{"formula": "amorphous InGaZnO4 quenched at 270 K/ps", "case": "O atom (neighbours Zn at 1.90 Å (which has 3 O), Zn at 2.03 Å (4 O), In at 2.15 Å (3 O), Zn at 2.19 Å (5 O); 2.53 Å from the defect) at an O vacancy (charge +1; the missing O was bonded to 1 In and 3 Zn; nearest metals In at 1.6 Å, Zn at 1.9 Å, Zn at 2.3 Å, Zn at 2.4 Å and Ga at 3.6 Å)", "xc": "DFT-r2SCAN", "remark": "not checked against measurements; a learned potential made the glass; this form is never the stable one in HSE06", "isotropic ¹⁷O hyperfine coupling [MHz]": -42.4, "principal ¹⁷O hyperfine value (smallest in size) [MHz]": -26.6, "principal ¹⁷O hyperfine value (middle in size) [MHz]": -26.9, "principal ¹⁷O hyperfine value (largest in size) [MHz]": -73.8}